Relaxed structures from a DFT study of a Si dangling bond (backed by one Ge, one O and one Si) near the interface of HfO2/SiO2 on Si0.75Ge0.25(001) strained to Si

They can include metastable forms and reference structures, such as a clean host or a free molecule. Learned potentials proposed many of the starting structures, and made any amorphous part.

A reaction's end (Ge22H5Hf33O130Si100, charge -1), relaxed in r2SCAN:
290
Lattice="10.8885 0 0 0 10.8885 0 1.0626 -0.3853 38.1647" pbc="T T T"
O 2.851 2.784 0.067
O 8.324 8.151 0.112
Si 4.058 3.88 0.232
Si 9.486 9.289 0.209
Si 1.606 1.766 0.338
Si 2.008 7.077 0.308
Si 4.077 9.407 0.281
Si 7.217 7 0.407
Si 7.511 1.819 0.5
Si 9.15 3.588 0.491
Ge 2.838 0.074 1.547
Si 0.253 8.158 1.508
Si 8.524 0.067 1.643
Si 5.685 2.792 1.615
Si 3.081 5.524 1.646
Ge 5.599 8.202 1.628
Ge 8.315 5.409 1.736
Ge 0.078 2.775 1.768
Si 4.302 1.395 2.945
Ge 1.567 4.23 3.003
Si 9.816 6.81 2.969
Si 1.529 9.542 2.976
Ge 7.028 9.631 2.976
Si 6.925 4.112 3.137
Si 4.348 6.829 3.111
Si 9.776 1.313 3.179
Si 5.622 0.061 4.378
Si 8.353 2.734 4.429
Ge 2.94 2.756 4.364
Si 0.212 5.528 4.439
Si 2.924 8.22 4.371
Ge 8.41 8.178 4.356
Si 0.266 -0.025 4.474
Si 5.661 5.495 4.515
Si 1.595 1.387 5.809
Si 6.981 1.39 5.757
Si 4.267 4.129 5.785
Si 9.741 4.117 5.781
Si 7.048 6.85 5.83
Si 1.579 6.875 5.756
Si 9.749 9.54 5.78
Si 4.293 9.57 5.774
Ge 8.36 0.025 7.139
Ge 5.614 2.739 7.147
Si 2.972 0.064 7.171
Si 0.214 2.754 7.162
Ge 2.918 5.506 7.162
Si 8.419 5.492 7.175
Si 5.663 8.215 7.171
Ge 11.081 8.167 7.171
Si 9.741 1.391 8.529
Si 1.551 4.129 8.544
Ge 7.001 4.142 8.54
Ge 1.579 9.584 8.548
Si 4.295 1.394 8.594
Si 4.32 6.844 8.554
Si 9.733 6.823 8.6
Si 7.013 9.561 8.565
Si 5.677 0.036 9.939
Si 11.041 0.019 9.912
Ge 8.356 2.717 9.949
Si 2.945 2.819 9.906
Si 5.651 5.502 9.946
Si 11.11 5.472 9.947
Si 8.365 8.203 9.939
Ge 2.976 8.208 9.971
Si 1.551 1.412 11.141
Si 9.712 4.132 11.271
Si 4.309 4.151 11.348
Si 1.573 6.827 11.334
Si 6.961 6.903 11.292
Si 4.418 9.545 11.326
Si 6.997 1.349 11.39
Si 9.696 9.564 11.356
Ge 2.971 0.115 12.497
Ge 11.02 2.649 12.554
Ge 8.347 5.529 12.637
Si 5.65 2.749 12.734
Si 2.968 5.541 12.712
Si 11.103 8.204 12.69
Si 8.309 -0.032 12.807
Ge 5.528 8.037 12.836
Ge 1.53 4.066 13.862
Si 1.66 9.618 13.887
Si 9.72 1.323 14.085
Si 4.284 1.354 14.07
Si 6.991 4.154 14.068
Si 9.737 6.869 14.076
Ge 6.985 9.475 14.284
Si 3.876 6.65 14.625
Si 2.624 2.515 15.221
Si 10.893 5.21 15.222
Si 0.526 0.195 15.298
Si 8.651 3.016 15.293
Si 3.265 8.811 15.394
Si 5.065 10.438 15.383
Si 5.847 5.713 15.455
H 2.942 5.958 15.619
Si 8.217 7.847 15.611
O 1.553 1.39 15.752
O 9.77 4.12 15.801
O 7.029 6.763 15.874
H 0.738 5.802 16.356
O 8.012 2.333 16.641
O 3.069 3.291 16.585
O 11.14 10.285 16.721
H 5.322 0.002 16.784
O 5.362 5.146 16.907
O 2.46 8.75 16.868
O 8.856 8.055 17.135
Si 1.226 9.402 17.69
Si 2.589 3.386 18.116
Si 7.869 2.659 18.209
O 1.064 3.979 18.237
O 10.009 5.902 18.207
Si 5.345 4.556 18.376
Si 9.761 7.497 18.36
O 11.184 8.262 18.375
O 6.434 3.364 18.467
O 9.237 3.435 18.665
O 2.666 1.912 18.761
O 3.807 4.227 18.818
Si 10.498 4.474 18.81
O 1.876 10.281 18.89
O 7.678 1.301 19.043
O 5.934 5.583 19.497
Si 2.032 0.779 19.695
O 9.008 7.743 19.821
O 11.425 1.319 20.079
O 6.705 10.014 20.159
Si 7.579 0.486 20.415
O 10.73 4.694 20.393
O 9.146 0.184 20.766
O 2.903 0.583 21.044
Si 6.396 5.157 20.991
Si 10.413 1.018 21.272
O 7.843 4.508 21.278
Si 9.209 7.974 21.411
Hf 6.02 8.748 21.472
O 5.293 4.123 21.626
O 7.038 1.224 21.749
O 6.392 6.623 21.715
O 3.267 5.737 21.85
O 10.371 8.934 21.81
Hf 9.735 4.448 22.002
O 10.049 2.397 22.125
O 4.165 8.208 22.081
O 7.865 8.536 22.247
O 2.837 3.134 22.349
O 9.339 6.558 22.261
O 1.565 7.676 22.338
Si 3.895 4.34 22.371
O 11.131 0.278 22.528
Si 3.027 7.162 22.556
O 5.436 10.235 22.73
Hf 3.123 1.02 22.948
O 11.306 4.809 23.33
Hf 0.716 9.218 23.313
Hf 7.598 6.607 23.513
O 2.615 9.935 23.466
Hf 6.583 0.844 23.652
O 4.893 1.924 23.727
O 1.605 1.81 23.948
O 3.856 4.568 24.034
O 6.481 4.979 24.005
O 8.872 4.847 24.14
Hf 10.45 1.528 24.152
O 8.415 1.951 24.169
O 3.361 7.179 24.231
O 5.897 7.589 24.233
Hf 4.466 9.174 24.288
Hf 1.855 3.822 24.357
O 11.479 7.813 24.848
Hf 10.443 6.019 24.913
O 10.646 10.579 24.911
O 8.746 7.437 24.966
O 6.232 10.146 25.043
O 3.722 0.325 25.239
Hf 7.514 3.581 25.187
Hf 5.052 5.901 25.164
O 11 3.069 25.443
O 6.579 1.661 25.69
O 1.391 5.467 25.654
Hf 4.545 2.181 25.87
O 2.726 3.003 26.088
O 5.599 3.993 26.12
Hf 2.175 7.305 26.188
O 3.73 8.762 26.198
O 6.711 6.26 26.503
O 3.774 6.008 26.689
O 8.612 9.754 26.689
O 9.799 5.982 26.789
Hf 6.833 -0.25 26.903
O 1.462 0.76 27.023
Hf 8.309 7.573 26.955
O 1.297 9.108 27.044
Hf 10.533 10.399 26.964
O 8.007 3.742 27.078
Hf 3.034 10.464 27.072
O 9.929 1.433 27.197
Hf 0.953 2.702 27.335
O 4.699 0.894 27.52
O 6.494 8.82 27.719
Hf 6.521 4.903 28.067
O 1.964 6.897 28.25
O 9.987 7.939 28.188
O 7.271 1.124 28.346
O 10.397 3.897 28.374
Hf 8.886 2.477 28.543
O 2.244 3.787 28.498
O 4.91 3.676 28.648
Hf 3.398 5.46 28.673
O 8.035 6.161 28.724
Hf 9.966 5.84 28.922
O 5.239 6.387 29.022
O 2.784 9.712 29.04
O 10.629 10.323 29.047
Hf 0.848 8.499 29.15
Hf 5.604 1.869 29.367
O 0.933 1.856 29.516
O 7.31 3.453 29.57
Hf 5.772 8.329 29.551
O 5.42 10.487 29.834
O 3.734 1.501 30.06
O 11.079 6.924 30.282
O 9.285 1.866 30.44
Hf 2.364 2.961 30.372
O 7.392 8.206 30.524
O 2.912 5.105 30.556
Hf 3.616 10.358 30.692
Hf 10.908 0.479 30.755
O 9.545 4.656 30.9
O 4.412 8.466 31.055
O 0.927 9.35 31.058
O 5.856 2.495 31.402
Hf 7.935 3.231 31.561
O 1.954 0.846 31.767
O 1.058 3.675 31.822
Si 10.58 4.493 32.122
Si 7.717 8.394 32.096
O 3.506 3.368 32.24
O 7.076 4.919 32.226
Hf 11.17 7.858 32.312
O 9.886 0.084 32.445
O 2.397 7.201 32.425
O 9.177 7.829 32.359
O 7.469 9.94 32.476
Hf 2.517 5.172 32.631
Si 4.839 2.59 32.679
O 7.808 1.692 32.788
O 11.238 5.801 32.789
O 6.504 7.579 32.906
O 3.215 9.827 32.867
O 4.269 1.103 33.042
Si 8.412 0.235 33.089
O 4.728 5.933 33.1
Hf 4.058 7.94 33.125
Si 2.754 0.466 33.157
O 9.751 3.576 33.214
Si 6.378 5.927 33.245
O 5.449 3.312 34.007
O 11.198 8.722 34.092
O 1.927 0.774 34.47
O 2.445 5.184 34.589
O 8.262 0.055 34.71
O 7.191 5.831 34.654
Si 9.976 3.427 34.88
O 3.419 7.596 34.977
O 11.507 2.879 35.202
O 8.782 2.499 35.41
O 9.639 4.91 35.412
O 9.261 7.465 35.388
O 3.488 2.54 35.471
Si 5.115 2.795 35.538
Si 10.758 8.138 35.526
Si 1.956 1.959 35.59
Si 8.492 6.057 35.617
Si 2.44 6.437 35.611
Si 7.803 1.231 35.722
O 6.19 1.556 35.665
O 11.819 6.969 35.873
O 5.452 3.794 36.78
O 10.823 9.213 36.768
O 1.861 1.273 37.05
O 2.845 5.868 37.078
O 7.877 5.985 37.114
O 8.128 0.77 37.221
H 5.784 9.593 37.232
H 10.703 3.628 37.33
O 4.025 7.922 37.966

A reaction's end (Ge22H5Hf33O130Si100, charge -1), relaxed in r2SCAN:
290
Lattice="10.8885 0 0 0 10.8885 0 1.0626 -0.3853 38.1647" pbc="T T T"
O 2.84 2.769 0.066
O 8.31 8.137 0.113
Si 4.046 3.866 0.226
Si 9.473 9.275 0.203
Si 1.593 1.752 0.332
Si 1.996 7.064 0.3
Si 4.067 9.393 0.283
Si 7.202 6.986 0.404
Si 7.499 1.806 0.494
Si 9.139 3.574 0.488
Ge 2.825 0.061 1.544
Si 0.241 8.145 1.502
Si 8.512 0.054 1.639
Si 5.673 2.779 1.612
Si 3.068 5.51 1.641
Ge 5.587 8.187 1.632
Ge 8.3 5.395 1.733
Ge 0.066 2.759 1.766
Si 4.291 1.38 2.942
Ge 1.556 4.214 3.001
Si 9.804 6.796 2.963
Si 1.518 9.527 2.974
Ge 7.018 9.618 2.975
Si 6.914 4.097 3.137
Si 4.334 6.811 3.113
Si 9.765 1.298 3.177
Si 5.611 0.047 4.377
Ge 2.931 2.741 4.363
Si 8.344 2.719 4.43
Si 0.198 5.513 4.432
Si 2.909 8.204 4.373
Ge 8.401 8.165 4.354
Si 0.256 -0.039 4.474
Si 5.649 5.478 4.518
Si 1.586 1.373 5.81
Si 6.973 1.374 5.757
Si 4.256 4.112 5.79
Si 9.732 4.104 5.782
Si 7.039 6.836 5.83
Si 1.56 6.858 5.755
Si 9.739 9.526 5.78
Si 4.283 9.555 5.773
Ge 8.354 0.01 7.141
Si 2.964 0.047 7.172
Si 0.208 2.742 7.164
Ge 5.612 2.725 7.15
Ge 2.898 5.487 7.162
Si 8.409 5.48 7.178
Si 5.654 8.201 7.171
Ge 11.067 8.152 7.175
Si 9.735 1.38 8.53
Ge 6.998 4.129 8.548
Si 4.306 6.825 8.544
Ge 1.567 9.572 8.547
Si 4.291 1.379 8.592
Si 1.542 4.112 8.558
Si 9.722 6.806 8.609
Si 7.009 9.541 8.568
Si 5.69 0.035 9.938
Si 11.034 0.01 9.913
Si 2.948 2.798 9.911
Si 5.621 5.478 9.944
Ge 8.363 2.712 9.956
Si 11.094 5.454 9.962
Ge 2.954 8.175 9.961
Si 8.358 8.193 9.955
Si 1.545 1.405 11.139
Si 9.702 4.121 11.301
Si 1.557 6.812 11.345
Si 6.976 6.83 11.288
Si 4.369 9.565 11.289
Si 7.003 1.352 11.399
Si 4.304 4.125 11.371
Si 9.7 9.553 11.367
Ge 2.951 0.107 12.507
Ge 11.082 2.689 12.564
Si 2.958 5.519 12.724
Ge 8.345 5.505 12.699
Si 11.073 8.169 12.702
Si 8.341 -0.007 12.807
Si 5.666 2.741 12.766
Ge 5.679 8.195 12.75
Si 1.638 9.591 13.874
Ge 1.488 4.156 13.955
Si 4.277 1.344 14.068
Si 9.777 1.346 14.065
Si 9.807 6.777 14.112
Si 7.005 4.109 14.157
Si 4.23 6.909 14.183
Ge 7.044 9.524 14.347
Si 2.622 2.536 15.203
Si 0.55 0.188 15.292
Si 8.759 3.017 15.334
Si 3.258 8.771 15.348
Si 5.849 5.762 15.434
Si 5.051 10.423 15.386
Si 11.041 5.347 15.528
Si 8.284 7.811 15.593
O 1.579 1.381 15.736
O 9.826 4.139 15.848
O 7.059 6.766 15.883
O 3.092 3.281 16.578
O 8.195 2.203 16.654
O 11.195 10.259 16.709
H 5.282 -0.036 16.798
O 2.493 8.669 16.836
O 5.136 5.408 16.869
O 8.902 8.06 17.116
Si 1.275 9.364 17.671
Si 7.885 2.714 18.148
Si 2.609 3.367 18.11
O 6.492 3.54 18.061
O 10.021 5.905 18.235
O 1.086 3.946 18.269
Si 5.324 4.634 18.259
Si 9.793 7.501 18.351
O 11.219 8.262 18.393
O 9.243 3.452 18.683
O 2.708 1.892 18.753
O 3.841 4.207 18.792
Si 10.521 4.474 18.816
O 1.957 10.256 18.849
O 7.481 1.5 19.118
H 5.055 8.433 19.289
O 5.945 5.557 19.451
H 5.094 7.704 19.488
Si 2.071 0.752 19.677
O 9.001 7.766 19.789
O 0.574 1.285 20.055
O 6.68 10.102 20.152
Si 7.545 0.57 20.417
O 10.747 4.701 20.401
O 9.134 0.261 20.634
O 2.927 0.559 21.036
Si 6.372 5.162 20.963
Si 10.407 1.035 21.222
O 7.819 4.518 21.255
Si 9.174 7.986 21.382
Hf 5.974 8.782 21.411
O 5.268 4.131 21.595
O 6.346 6.635 21.673
O 7.071 1.243 21.803
O 3.252 5.753 21.829
O 10.325 8.951 21.799
Hf 9.714 4.458 21.983
O 10.038 2.409 22.084
O 4.147 8.227 22.129
O 9.303 6.57 22.232
O 7.814 8.545 22.195
O 2.825 3.135 22.326
Si 3.874 4.348 22.349
O 1.542 7.691 22.315
O 11.075 0.279 22.497
Si 2.998 7.168 22.555
O 5.393 10.264 22.713
Hf 3.127 1.018 22.942
O 11.283 4.815 23.315
Hf 0.683 9.227 23.296
Hf 7.561 6.617 23.482
O 2.576 9.948 23.463
Hf 6.562 0.839 23.672
O 4.883 1.943 23.732
O 1.586 1.808 23.914
O 3.83 4.578 24.011
O 6.457 4.985 23.983
Hf 10.428 1.531 24.117
O 8.847 4.853 24.117
O 8.401 1.965 24.173
O 3.322 7.171 24.228
O 5.87 7.582 24.231
Hf 1.833 3.82 24.337
Hf 4.444 9.167 24.261
O 11.45 7.815 24.828
Hf 10.415 6.022 24.894
O 8.71 7.435 24.944
O 10.622 10.588 24.892
O 6.214 10.13 25.035
O 3.708 0.33 25.223
Hf 7.496 3.589 25.171
Hf 5.028 5.898 25.152
O 10.983 3.063 25.422
O 1.361 5.466 25.64
O 6.563 1.654 25.695
Hf 4.527 2.182 25.87
O 2.705 3.003 26.067
O 5.579 3.993 26.1
Hf 2.147 7.303 26.17
O 3.703 8.76 26.177
O 6.688 6.253 26.495
O 3.748 6.005 26.677
O 8.592 9.753 26.679
O 9.768 5.98 26.77
Hf 6.808 -0.256 26.898
Hf 8.284 7.568 26.937
Hf 10.512 10.403 26.945
O 1.444 0.76 27.007
O 1.27 9.105 27.029
O 7.984 3.738 27.067
Hf 3.013 10.458 27.052
O 9.913 1.435 27.192
Hf 0.929 2.701 27.314
O 4.68 0.88 27.512
O 6.475 8.81 27.711
Hf 6.498 4.897 28.055
O 1.937 6.892 28.236
O 9.962 7.93 28.177
O 7.253 1.116 28.342
O 10.377 3.897 28.36
Hf 8.865 2.477 28.533
O 2.225 3.78 28.483
O 4.89 3.659 28.626
Hf 3.369 5.458 28.657
O 8.011 6.154 28.715
Hf 9.942 5.839 28.907
O 5.213 6.377 29.012
O 2.763 9.706 29.022
O 10.607 10.319 29.032
Hf 0.823 8.496 29.134
Hf 5.585 1.861 29.359
O 0.913 1.852 29.507
Hf 5.752 8.319 29.542
O 7.287 3.448 29.562
O 5.397 10.476 29.824
O 3.714 1.493 30.053
O 11.055 6.922 30.271
O 9.265 1.862 30.43
Hf 2.345 2.955 30.359
O 2.892 5.098 30.544
O 7.37 8.198 30.519
Hf 10.887 0.474 30.741
Hf 3.591 10.348 30.676
O 9.525 4.649 30.893
O 4.389 8.456 31.044
O 0.91 9.345 31.043
O 5.838 2.487 31.395
Hf 7.916 3.225 31.55
O 1.935 0.839 31.758
O 1.041 3.67 31.812
Si 10.562 4.486 32.112
Si 7.698 8.389 32.089
O 3.488 3.363 32.23
O 7.059 4.913 32.221
Hf 11.152 7.853 32.298
O 9.868 0.077 32.433
O 2.378 7.195 32.416
O 9.158 7.826 32.352
O 7.45 9.935 32.468
Hf 2.498 5.166 32.619
Si 4.82 2.584 32.671
O 7.793 1.687 32.782
O 11.219 5.796 32.778
O 6.486 7.574 32.902
O 3.197 9.82 32.858
O 4.25 1.099 33.038
Si 8.396 0.229 33.079
Si 2.736 0.459 33.147
O 4.71 5.927 33.092
Hf 4.039 7.934 33.114
O 9.738 3.57 33.209
Si 6.36 5.921 33.239
O 5.43 3.305 34.001
O 11.181 8.71 34.084
O 1.91 0.767 34.463
O 2.427 5.176 34.579
O 7.173 5.824 34.65
O 8.249 0.048 34.702
Si 9.962 3.42 34.873
O 3.402 7.589 34.969
O 11.492 2.871 35.2
O 8.769 2.491 35.406
O 9.623 4.901 35.409
O 9.245 7.456 35.384
O 3.473 2.531 35.47
Si 5.101 2.785 35.531
Si 10.743 8.127 35.518
Si 1.942 1.95 35.584
Si 8.474 6.048 35.612
Si 2.425 6.429 35.602
Si 7.789 1.223 35.714
O 6.177 1.548 35.659
O 11.804 6.959 35.868
O 5.438 3.782 36.776
O 10.806 9.201 36.763
O 1.848 1.263 37.044
O 2.832 5.859 37.069
O 7.86 5.976 37.11
O 8.114 0.761 37.215
H 5.779 9.58 37.237
H 10.694 3.618 37.329
O 4.017 7.908 37.964

A reaction's end (Ge22H5Hf33O130Si100, charge -1), relaxed in HSE06:
290
Lattice="10.8885 0 0 0 10.8885 0 1.0626 -0.3853 38.1647" pbc="T T T"
O 2.852 2.772 0.092
O 8.326 8.144 0.138
Si 4.055 3.866 0.246
Si 9.488 9.278 0.223
Si 2.009 7.077 0.314
Si 4.074 9.403 0.294
Si 1.609 1.753 0.351
Si 7.216 6.997 0.42
Si 7.505 1.81 0.519
Si 9.139 3.574 0.512
Si 0.254 8.15 1.519
Ge 2.838 0.067 1.565
Si 5.681 2.784 1.632
Si 3.078 5.519 1.649
Ge 5.595 8.195 1.64
Si 8.522 0.058 1.651
Ge 0.073 2.764 1.777
Ge 8.311 5.402 1.75
Si 4.302 1.387 2.958
Ge 1.564 4.226 3.005
Si 9.818 6.801 2.975
Si 1.526 9.533 2.988
Ge 7.026 9.625 2.984
Si 6.92 4.105 3.149
Si 4.345 6.817 3.119
Si 9.773 1.301 3.186
Si 5.62 0.054 4.385
Si 8.352 2.726 4.432
Ge 2.936 2.751 4.367
Si 0.209 5.52 4.443
Si 2.922 8.212 4.376
Ge 8.409 8.17 4.358
Si 0.264 -0.033 4.482
Si 5.657 5.487 4.524
Si 1.592 1.381 5.811
Si 6.98 1.384 5.757
Si 4.263 4.122 5.788
Si 9.739 4.109 5.782
Si 7.046 6.843 5.833
Si 1.576 6.868 5.756
Si 9.747 9.532 5.782
Si 4.291 9.562 5.776
Ge 8.358 0.018 7.137
Ge 5.612 2.732 7.146
Si 2.971 0.059 7.169
Si 0.212 2.747 7.161
Ge 2.915 5.5 7.163
Si 8.418 5.485 7.172
Si 5.662 8.209 7.17
Ge 11.079 8.159 7.17
Si 9.74 1.385 8.525
Si 1.547 4.122 8.542
Ge 7 4.137 8.537
Ge 1.579 9.579 8.543
Si 4.293 1.387 8.591
Si 4.32 6.838 8.551
Si 9.731 6.814 8.597
Si 7.011 9.554 8.562
Si 5.677 0.031 9.932
Si 11.039 0.013 9.903
Ge 8.355 2.711 9.943
Si 2.945 2.815 9.899
Si 5.65 5.497 9.94
Si 11.108 5.466 9.942
Si 8.363 8.197 9.931
Ge 2.978 8.205 9.965
Si 1.55 1.406 11.125
Si 4.31 4.146 11.339
Si 9.71 4.128 11.263
Si 1.571 6.825 11.324
Si 6.956 6.9 11.282
Si 4.423 9.54 11.319
Si 9.695 9.558 11.343
Si 6.994 1.344 11.383
Ge 2.971 0.109 12.479
Ge 11.022 2.642 12.538
Ge 8.34 5.523 12.626
Si 5.647 2.744 12.726
Si 2.974 5.545 12.695
Si 11.099 8.199 12.676
Si 8.311 -0.038 12.789
Ge 5.523 8.025 12.832
Ge 1.536 4.066 13.838
Si 1.658 9.612 13.867
Si 4.281 1.346 14.054
Si 9.721 1.316 14.064
Si 6.984 4.149 14.062
Si 9.732 6.864 14.06
Ge 6.989 9.467 14.264
Si 3.859 6.634 14.623
Si 2.622 2.511 15.203
Si 10.889 5.202 15.195
Si 0.527 0.193 15.274
Si 8.652 3.005 15.274
Si 5.842 5.718 15.443
Si 3.265 8.804 15.367
Si 5.066 10.426 15.355
H 2.922 5.935 15.604
Si 8.219 7.843 15.599
O 1.548 1.389 15.718
O 9.767 4.113 15.764
O 7.026 6.765 15.849
H 0.728 5.789 16.336
O 8.034 2.315 16.627
O 3.058 3.28 16.572
O 11.149 10.289 16.699
H 5.318 -0.016 16.758
O 2.47 8.762 16.846
O 5.356 5.173 16.902
O 8.859 8.045 17.121
Si 1.236 9.409 17.666
Si 2.588 3.386 18.103
Si 7.879 2.664 18.187
O 1.072 3.991 18.234
O 10.028 5.912 18.203
Si 9.772 7.504 18.346
O 11.192 8.271 18.348
O 6.445 3.373 18.417
Si 5.35 4.557 18.357
O 9.24 3.449 18.637
O 2.653 1.917 18.754
O 3.816 4.216 18.796
Si 10.504 4.48 18.801
O 1.881 10.286 18.871
O 7.677 1.323 19.046
O 5.934 5.567 19.493
Si 2.027 0.779 19.682
O 9.032 7.756 19.809
O 11.42 1.303 20.073
O 6.699 10.028 20.147
Si 7.574 0.495 20.408
O 10.716 4.684 20.385
O 9.139 0.189 20.759
O 2.898 0.594 21.03
Si 6.386 5.159 20.99
Si 10.407 1.017 21.265
O 7.828 4.515 21.291
Si 9.21 7.972 21.402
Hf 6.015 8.753 21.454
O 5.28 4.135 21.629
O 7.036 1.222 21.745
O 6.376 6.627 21.704
O 10.359 8.929 21.835
O 3.259 5.752 21.857
Hf 9.726 4.45 21.997
O 10.046 2.395 22.116
O 4.169 8.217 22.081
O 9.331 6.555 22.246
O 7.857 8.525 22.222
O 1.572 7.698 22.338
O 2.834 3.152 22.355
Si 3.888 4.356 22.376
O 11.12 0.28 22.524
Si 3.029 7.178 22.559
O 5.457 10.223 22.733
Hf 3.108 1.034 22.932
O 11.286 4.806 23.333
Hf 0.72 9.229 23.317
Hf 7.589 6.612 23.501
O 2.623 9.952 23.46
Hf 6.58 0.848 23.647
O 4.878 1.909 23.72
O 1.595 1.825 23.931
O 3.85 4.581 24.034
O 6.477 4.989 24.012
Hf 10.448 1.54 24.141
O 8.863 4.856 24.135
O 8.409 1.962 24.169
O 3.361 7.194 24.23
O 5.894 7.589 24.238
Hf 4.469 9.182 24.289
Hf 1.848 3.832 24.36
O 11.476 7.823 24.848
Hf 10.434 6.028 24.907
O 10.65 10.6 24.913
O 8.738 7.431 24.96
O 6.228 10.16 25.049
Hf 7.506 3.592 25.191
Hf 5.051 5.906 25.172
O 3.715 0.327 25.255
O 11.003 3.066 25.444
O 1.382 5.48 25.642
O 6.569 1.675 25.674
Hf 4.537 2.178 25.86
O 2.719 3.006 26.08
O 5.593 3.998 26.122
Hf 2.171 7.312 26.189
O 3.72 8.771 26.196
O 6.706 6.264 26.511
O 3.765 6.018 26.69
O 8.618 9.759 26.689
O 9.794 5.992 26.785
Hf 6.838 -0.244 26.904
O 1.464 0.765 27.036
Hf 8.31 7.573 26.954
Hf 10.538 10.415 26.965
O 7.995 3.745 27.085
O 1.295 9.116 27.052
Hf 3.033 10.466 27.082
O 9.935 1.444 27.212
Hf 0.949 2.704 27.338
O 4.701 0.907 27.519
O 6.505 8.833 27.727
Hf 6.52 4.912 28.073
O 1.958 6.9 28.247
O 9.987 7.932 28.192
O 7.266 1.137 28.34
O 10.393 3.905 28.375
Hf 8.881 2.488 28.548
O 2.245 3.786 28.5
O 4.913 3.691 28.663
Hf 3.395 5.463 28.673
O 8.036 6.167 28.723
Hf 9.967 5.851 28.918
O 5.23 6.401 29.022
O 10.631 10.322 29.045
O 2.785 9.713 29.052
Hf 0.844 8.503 29.151
Hf 5.602 1.876 29.368
O 0.93 1.863 29.532
O 7.308 3.454 29.579
Hf 5.777 8.34 29.558
O 5.416 10.492 29.826
O 3.737 1.507 30.066
O 11.075 6.928 30.282
O 9.275 1.861 30.438
Hf 2.365 2.967 30.376
O 7.39 8.222 30.537
O 2.903 5.102 30.554
Hf 3.622 10.368 30.698
Hf 10.902 0.478 30.755
O 9.553 4.64 30.923
O 4.427 8.484 31.067
O 0.908 9.35 31.058
O 5.862 2.489 31.413
Hf 7.937 3.231 31.569
O 1.955 0.838 31.771
O 1.072 3.677 31.837
Si 10.591 4.486 32.139
Si 7.725 8.402 32.104
O 3.518 3.379 32.234
O 7.082 4.916 32.248
Hf 11.172 7.856 32.316
O 9.889 0.092 32.449
O 2.409 7.206 32.429
O 9.182 7.836 32.359
O 7.48 9.943 32.494
Hf 2.526 5.179 32.633
Si 4.839 2.59 32.683
O 7.822 1.696 32.798
O 11.252 5.802 32.785
O 6.519 7.582 32.915
O 3.221 9.832 32.871
O 4.261 1.108 33.039
Si 8.422 0.24 33.099
O 4.745 5.947 33.11
Hf 4.068 7.946 33.132
Si 2.752 0.466 33.161
O 9.779 3.576 33.243
Si 6.392 5.934 33.257
O 5.439 3.302 34.018
O 11.193 8.713 34.101
O 1.928 0.777 34.473
O 2.457 5.199 34.59
O 8.272 0.059 34.719
O 7.202 5.839 34.666
Si 9.992 3.423 34.906
O 3.432 7.605 34.983
O 11.519 2.875 35.236
O 8.802 2.489 35.427
O 9.638 4.9 35.437
O 9.275 7.454 35.406
O 3.495 2.523 35.489
Si 5.119 2.781 35.549
Si 10.767 8.133 35.538
Si 1.964 1.947 35.607
Si 8.498 6.054 35.634
Si 2.456 6.447 35.614
Si 7.813 1.23 35.733
O 6.203 1.554 35.667
O 11.837 6.976 35.879
O 5.452 3.771 36.797
O 10.825 9.2 36.785
O 1.877 1.251 37.059
O 2.854 5.877 37.08
O 7.877 5.989 37.126
O 8.124 0.776 37.235
H 5.781 9.591 37.248
H 10.682 3.61 37.348
O 4.018 7.927 37.982
